Calculated properties

compound; system; functional; remark; O 1s binding energy shift without final-state effects, relative to the O average in the defect-free film [eV]; O 1s BE shift (initial state only, same atom, defective minus pristine) [eV]
amorphous InGaZnO4 quenched at 270 K/ps; "O atom (bonded to 1 In, 1 Ga and 2 Zn; 3.93 Å from the defect) at interstitial H (charge -1; as a hydroxyl; nearest metals Ga at 2.6 Å, Zn at 2.6 Å, Ga at 2.7 Å, Zn at 2.7 Å and In at 3.0 Å)"; r2SCAN meta-GGA; "not checked against measurements; a learned potential made the glass; it may ionize in a larger cell; metals trap two of the electrons, and in HSE06 such forms are almost never as stable as charge +1; includes a lasting rearrangement of the glass; without the cell's charged background, about 0.2 eV higher per unit of positive charge; with the core hole its sign may differ"; 0.31; -0.53